Computed values

## orthorhombic Ba2ScGaS5 [Cmc21]
r2SCAN+rVV10 results
cV(298 K): 0.376 J g⁻¹ K⁻¹

## orthorhombic La3AlS6 [Cmc21]
r2SCAN+rVV10 results
cV(298 K): 0.357 J g⁻¹ K⁻¹

## Ag2GaBS4 [I-4]
DFT-r2SCAN results
cV(298 K): 0.403 J g⁻¹ K⁻¹

## monoclinic Gd2Si2O7 [P21/c]
DFT-r2SCAN results
cV(298 K): 0.390 J g⁻¹ K⁻¹

## orthorhombic HgBeTe2 [Pna21]
r2SCAN+rVV10 results
cV(298 K): 0.196 J g⁻¹ K⁻¹

## CaZn3O4 [Cm]
DFT-r2SCAN results
cV(298 K): 0.538 J g⁻¹ K⁻¹

## orthorhombic MgZnPdO4 [Imma]
DFT-r2SCAN results
cV(298 K): 0.493 J g⁻¹ K⁻¹

## trigonal Sr5Bi2Te2S6 [P-3m1]
r2SCAN+rVV10 results
cV(298 K): 0.274 J g⁻¹ K⁻¹